Relaxed structures from a DFT study of CH3CH(CH3)OH adsorbed on Ru(0001) precovered with 2.9 PF3 per nm²

They can include metastable forms and reference structures, such as a clean host or a free molecule. Learned potentials proposed many of the starting structures, and made any amorphous part.

A slab (C3F9H8OP3Ru64), relaxed in rev-vdW-DF2 with the first 32 atoms held:
88
Lattice="10.8425 0 0 -5.4212 9.3898 0 0 0 25" pbc="T T F"
Ru 0 1.565 6
Ru 2.711 1.565 6
Ru 5.421 1.565 6
Ru 8.132 1.565 6
Ru -1.355 3.912 6
Ru 1.355 3.912 6
Ru 4.066 3.912 6
Ru 6.777 3.912 6
Ru -2.711 6.26 6
Ru 0 6.26 6
Ru 2.711 6.26 6
Ru 5.421 6.26 6
Ru -4.066 8.607 6
Ru -1.355 8.607 6
Ru 1.355 8.607 6
Ru 4.066 8.607 6
Ru 1.355 0.783 8.138
Ru 4.066 0.783 8.138
Ru 6.777 0.783 8.138
Ru 9.487 0.783 8.138
Ru 0 3.13 8.138
Ru 2.711 3.13 8.138
Ru 5.421 3.13 8.138
Ru 8.132 3.13 8.138
Ru -1.355 5.477 8.138
Ru 1.355 5.477 8.138
Ru 4.066 5.477 8.138
Ru 6.777 5.477 8.138
Ru -2.711 7.825 8.138
Ru 0 7.825 8.138
Ru 2.711 7.825 8.138
Ru 5.421 7.825 8.138
Ru -1.347 3.908 10.249
Ru 0.013 1.568 10.261
Ru 2.718 1.562 10.292
Ru 5.426 1.561 10.285
Ru 8.129 1.565 10.262
Ru 1.365 3.9 10.265
Ru 4.072 3.915 10.26
Ru 6.785 3.9 10.265
Ru -2.697 6.258 10.259
Ru -0.003 6.26 10.263
Ru 2.722 6.258 10.27
Ru 5.419 6.258 10.267
Ru -4.064 8.599 10.257
Ru -1.35 8.605 10.284
Ru 1.369 8.601 10.254
Ru 4.074 8.598 10.269
Ru 1.353 0.773 12.322
Ru 6.788 0.78 12.317
Ru 0.004 3.128 12.323
Ru 2.714 3.137 12.329
Ru 5.426 3.131 12.322
Ru 8.135 3.13 12.322
Ru -1.355 5.471 12.319
Ru 4.067 5.472 12.329
Ru -2.719 7.821 12.314
Ru 0.003 7.822 12.318
Ru 2.713 7.825 12.325
Ru 5.427 7.828 12.327
Ru 4.064 0.777 12.363
Ru 9.488 0.787 12.448
Ru 1.352 5.477 12.447
Ru 6.781 5.477 12.447
O 4.205 0.522 14.555
P 9.484 0.783 14.641
P 1.29 5.597 14.637
P 6.796 5.601 14.637
H 3.428 0.04 14.905
H 5.329 2.17 14.92
H 2.931 2.821 15.011
F -2.719 6.005 15.419
F 5.835 6.614 15.4
F 0.537 6.796 15.366
F 3.395 8.975 15.447
F 0.008 0.805 15.46
C 4.617 1.567 15.513
F 8.776 1.954 15.453
F 6.45 4.331 15.535
F 0.633 4.429 15.493
F 2.635 5.7 15.479
C 3.42 2.402 15.908
H 6.168 0.282 16.306
H 2.675 1.801 16.455
H 3.728 3.241 16.548
C 5.337 0.903 16.669
H 4.648 0.267 17.247
H 5.743 1.671 17.343

A slab (C3F9H8OP3Ru64), relaxed in rev-vdW-DF2 with the first 32 atoms held:
88
Lattice="10.8425 0 0 -5.4212 9.3898 0 0 0 25" pbc="T T F"
Ru 0 1.565 6
Ru 2.711 1.565 6
Ru 5.421 1.565 6
Ru 8.132 1.565 6
Ru -1.355 3.912 6
Ru 1.355 3.912 6
Ru 4.066 3.912 6
Ru 6.777 3.912 6
Ru -2.711 6.26 6
Ru 0 6.26 6
Ru 2.711 6.26 6
Ru 5.421 6.26 6
Ru -4.066 8.607 6
Ru -1.355 8.607 6
Ru 1.355 8.607 6
Ru 4.066 8.607 6
Ru 1.355 0.783 8.138
Ru 4.066 0.783 8.138
Ru 6.777 0.783 8.138
Ru 9.487 0.783 8.138
Ru 0 3.13 8.138
Ru 2.711 3.13 8.138
Ru 5.421 3.13 8.138
Ru 8.132 3.13 8.138
Ru -1.355 5.477 8.138
Ru 1.355 5.477 8.138
Ru 4.066 5.477 8.138
Ru 6.777 5.477 8.138
Ru -2.711 7.825 8.138
Ru 0 7.825 8.138
Ru 2.711 7.825 8.138
Ru 5.421 7.825 8.138
Ru 2.702 1.572 10.247
Ru -1.361 3.917 10.249
Ru 0.007 1.555 10.264
Ru 5.431 1.565 10.258
Ru 8.146 1.563 10.272
Ru 1.368 3.908 10.269
Ru 4.075 3.907 10.27
Ru 6.785 3.904 10.271
Ru -2.697 6.26 10.269
Ru 0.007 6.251 10.273
Ru 2.718 6.258 10.286
Ru 5.415 6.262 10.255
Ru -4.058 8.6 10.269
Ru -1.345 8.601 10.26
Ru 1.356 8.607 10.27
Ru 4.071 8.601 10.291
Ru 1.347 0.753 12.32
Ru 6.795 0.812 12.314
Ru 9.485 0.777 12.321
Ru 2.721 3.147 12.322
Ru 5.429 3.128 12.325
Ru 8.117 3.108 12.325
Ru -1.334 5.501 12.326
Ru 1.352 5.472 12.322
Ru 4.066 5.453 12.33
Ru -2.699 7.827 12.324
Ru -0.02 7.808 12.315
Ru 5.437 7.843 12.325
Ru 4.065 0.789 12.443
Ru 6.784 5.482 12.446
Ru 2.699 7.83 12.377
Ru -0.005 3.12 12.456
P 4.193 0.823 14.624
P -0.092 2.865 14.631
P 6.993 5.543 14.628
H 1.446 6.091 14.646
O 2.585 7.841 14.626
H 3.883 5.559 14.748
H 1.978 8.584 14.823
F 5.62 0.645 15.349
F 0.712 1.687 15.337
F -2.41 5.506 15.311
F -1.473 2.598 15.375
C 2.113 6.645 15.352
F 3.753 2.096 15.467
F 6.339 4.414 15.535
F 6.449 6.784 15.46
F -1.986 9.136 15.512
F 0.406 4.015 15.615
C 3.324 5.808 15.674
H 3.021 4.855 16.13
H 4.009 6.342 16.348
H 0.402 7.617 16.275
C 1.307 7.064 16.564
H 0.989 6.17 17.117
H 1.915 7.692 17.234

A slab (C3F9H8OP3Ru64), relaxed in rev-vdW-DF2 with the first 32 atoms held:
88
Lattice="10.8425 0 0 -5.4212 9.3898 0 0 0 25" pbc="T T F"
Ru 0 1.565 6
Ru 2.711 1.565 6
Ru 5.421 1.565 6
Ru 8.132 1.565 6
Ru -1.355 3.912 6
Ru 1.355 3.912 6
Ru 4.066 3.912 6
Ru 6.777 3.912 6
Ru -2.711 6.26 6
Ru 0 6.26 6
Ru 2.711 6.26 6
Ru 5.421 6.26 6
Ru -4.066 8.607 6
Ru -1.355 8.607 6
Ru 1.355 8.607 6
Ru 4.066 8.607 6
Ru 1.355 0.783 8.138
Ru 4.066 0.783 8.138
Ru 6.777 0.783 8.138
Ru 9.487 0.783 8.138
Ru 0 3.13 8.138
Ru 2.711 3.13 8.138
Ru 5.421 3.13 8.138
Ru 8.132 3.13 8.138
Ru -1.355 5.477 8.138
Ru 1.355 5.477 8.138
Ru 4.066 5.477 8.138
Ru 6.777 5.477 8.138
Ru -2.711 7.825 8.138
Ru 0 7.825 8.138
Ru 2.711 7.825 8.138
Ru 5.421 7.825 8.138
Ru 2.716 1.563 10.248
Ru 0.006 1.554 10.263
Ru 5.423 1.554 10.257
Ru 8.143 1.568 10.253
Ru -1.354 3.914 10.267
Ru 1.371 3.911 10.267
Ru 4.065 3.915 10.266
Ru 6.788 3.91 10.27
Ru -2.705 6.249 10.269
Ru 0.001 6.253 10.256
Ru 2.718 6.257 10.29
Ru 5.433 6.253 10.259
Ru -4.068 8.608 10.263
Ru -1.341 8.605 10.26
Ru 1.363 8.601 10.286
Ru 4.072 8.601 10.286
Ru 1.361 0.781 12.319
Ru 4.07 0.776 12.318
Ru 6.777 0.788 12.309
Ru 9.487 0.784 12.318
Ru 2.711 3.127 12.325
Ru 8.133 3.126 12.325
Ru -1.35 5.476 12.328
Ru 1.352 5.476 12.325
Ru 4.075 5.474 12.331
Ru 6.78 5.472 12.328
Ru -0.006 7.824 12.319
Ru 5.428 7.823 12.322
Ru 0.003 3.123 12.45
Ru 5.421 3.12 12.449
Ru -2.708 7.825 12.446
Ru 2.712 7.834 12.366
P -0.058 2.994 14.64
P 5.498 2.956 14.634
P -2.689 7.795 14.64
O 2.684 8.046 14.589
H 2.104 8.823 14.733
H 1.519 6.338 14.849
H 3.96 5.802 14.884
F 6.258 1.738 15.343
F 0.548 1.73 15.391
F -1.446 3.013 15.415
F -1.966 6.613 15.425
F 4.162 2.828 15.486
F 0.659 4.089 15.549
F 6.163 4.101 15.511
C 2.221 6.943 15.46
F -4.046 7.752 15.465
F -2.016 8.981 15.459
C 3.445 6.13 15.807
H 0.624 8.128 16.333
H 3.159 5.23 16.369
H 4.161 6.723 16.396
C 1.49 7.526 16.651
H 1.112 6.712 17.285
H 2.164 8.154 17.254

A slab (C3F9H8OP3Ru64), relaxed in rev-vdW-DF2 with the first 32 atoms held:
88
Lattice="10.8425 0 0 -5.4212 9.3898 0 0 0 25" pbc="T T F"
Ru 0 1.565 6
Ru 2.711 1.565 6
Ru 5.421 1.565 6
Ru 8.132 1.565 6
Ru -1.355 3.912 6
Ru 1.355 3.912 6
Ru 4.066 3.912 6
Ru 6.777 3.912 6
Ru -2.711 6.26 6
Ru 0 6.26 6
Ru 2.711 6.26 6
Ru 5.421 6.26 6
Ru -4.066 8.607 6
Ru -1.355 8.607 6
Ru 1.355 8.607 6
Ru 4.066 8.607 6
Ru 1.355 0.783 8.138
Ru 4.066 0.783 8.138
Ru 6.777 0.783 8.138
Ru 9.487 0.783 8.138
Ru 0 3.13 8.138
Ru 2.711 3.13 8.138
Ru 5.421 3.13 8.138
Ru 8.132 3.13 8.138
Ru -1.355 5.477 8.138
Ru 1.355 5.477 8.138
Ru 4.066 5.477 8.138
Ru 6.777 5.477 8.138
Ru -2.711 7.825 8.138
Ru 0 7.825 8.138
Ru 2.711 7.825 8.138
Ru 5.421 7.825 8.138
Ru 6.783 3.909 10.248
Ru 0.007 1.559 10.283
Ru 2.717 1.558 10.289
Ru 5.419 1.566 10.26
Ru 8.146 1.565 10.262
Ru -1.347 3.901 10.26
Ru 1.361 3.916 10.254
Ru 4.076 3.901 10.265
Ru -2.713 6.26 10.263
Ru 0.012 6.258 10.269
Ru 2.71 6.26 10.267
Ru 5.435 6.262 10.267
Ru -4.06 8.604 10.291
Ru -1.343 8.601 10.257
Ru 1.365 8.598 10.269
Ru 4.069 8.598 10.257
Ru 4.078 0.776 12.32
Ru 9.486 0.782 12.32
Ru -0.001 3.136 12.314
Ru 2.716 3.129 12.319
Ru 5.425 3.128 12.321
Ru 8.137 3.127 12.32
Ru 1.357 5.473 12.326
Ru 6.78 5.474 12.324
Ru -2.7 7.824 12.323
Ru 0.002 7.822 12.327
Ru 2.715 7.825 12.328
Ru 5.419 7.82 12.329
Ru 1.363 0.786 12.364
Ru 6.779 0.785 12.447
Ru -1.357 5.471 12.448
Ru 4.069 5.474 12.446
P 6.777 0.782 14.64
O 1.439 1.037 14.561
P -1.28 5.395 14.638
P 3.992 5.359 14.636
H 0.618 1.462 14.885
H -2.825 8.801 14.936
H 5.639 8.099 15.018
F -1.546 4.029 15.417
F 3.213 4.174 15.361
F 0.051 5.779 15.418
F 0.592 9.034 15.449
C 1.871 0.003 15.524
F 8.143 0.691 15.456
F 6.171 2.007 15.454
F 5.33 5.231 15.485
F -2.261 6.285 15.524
F 3.353 6.539 15.489
C -4.733 8.536 15.917
H 3.397 1.319 16.316
H 5.347 9.127 16.451
H -4.414 7.709 16.567
C 2.575 0.686 16.68
H 1.874 1.313 17.253
H -2.429 9.318 17.359

A slab (C3F9H8OP3Ru64), relaxed in rev-vdW-DF2 with the first 32 atoms held:
88
Lattice="10.8425 0 0 -5.4212 9.3898 0 0 0 25" pbc="T T F"
Ru 0 1.565 6
Ru 2.711 1.565 6
Ru 5.421 1.565 6
Ru 8.132 1.565 6
Ru -1.355 3.912 6
Ru 1.355 3.912 6
Ru 4.066 3.912 6
Ru 6.777 3.912 6
Ru -2.711 6.26 6
Ru 0 6.26 6
Ru 2.711 6.26 6
Ru 5.421 6.26 6
Ru -4.066 8.607 6
Ru -1.355 8.607 6
Ru 1.355 8.607 6
Ru 4.066 8.607 6
Ru 1.355 0.783 8.138
Ru 4.066 0.783 8.138
Ru 6.777 0.783 8.138
Ru 9.487 0.783 8.138
Ru 0 3.13 8.138
Ru 2.711 3.13 8.138
Ru 5.421 3.13 8.138
Ru 8.132 3.13 8.138
Ru -1.355 5.477 8.138
Ru 1.355 5.477 8.138
Ru 4.066 5.477 8.138
Ru 6.777 5.477 8.138
Ru -2.711 7.825 8.138
Ru 0 7.825 8.138
Ru 2.711 7.825 8.138
Ru 5.421 7.825 8.138
Ru 6.782 3.909 10.248
Ru 0.007 1.559 10.283
Ru 2.716 1.558 10.289
Ru 5.419 1.565 10.26
Ru 8.146 1.565 10.263
Ru -1.347 3.901 10.26
Ru 1.361 3.916 10.254
Ru 4.076 3.901 10.265
Ru -2.713 6.26 10.263
Ru 0.012 6.258 10.269
Ru 2.711 6.26 10.268
Ru 5.435 6.262 10.267
Ru -4.06 8.604 10.29
Ru -1.343 8.601 10.257
Ru 1.365 8.598 10.269
Ru 4.069 8.598 10.257
Ru 4.078 0.776 12.32
Ru 9.486 0.782 12.321
Ru -0.001 3.136 12.314
Ru 2.716 3.128 12.319
Ru 5.425 3.128 12.321
Ru 8.137 3.127 12.32
Ru 1.357 5.473 12.326
Ru 6.78 5.474 12.324
Ru -2.7 7.823 12.323
Ru 0.002 7.822 12.327
Ru 2.715 7.825 12.328
Ru 5.419 7.82 12.329
Ru 1.363 0.787 12.364
Ru 6.779 0.785 12.447
Ru -1.357 5.47 12.448
Ru 4.069 5.474 12.446
P 6.777 0.774 14.64
O 1.439 1.033 14.562
P -1.276 5.39 14.638
P 3.99 5.353 14.636
H 0.619 1.461 14.885
H -2.832 8.791 14.935
H 5.63 8.095 15.006
F -1.585 4.033 15.416
F 3.21 4.167 15.357
F 0.069 5.731 15.414
F 0.603 9.014 15.444
F 8.143 0.693 15.456
F 6.158 1.99 15.458
F 5.328 5.223 15.486
F -2.224 6.311 15.528
F 3.35 6.531 15.491
C -3.557 9.383 15.523
C -4.745 8.53 15.908
H 3.388 1.304 16.327
H 5.334 9.122 16.438
H -4.431 7.701 16.558
C 2.565 0.67 16.684
H 1.862 1.294 17.257
H -2.443 9.298 17.361
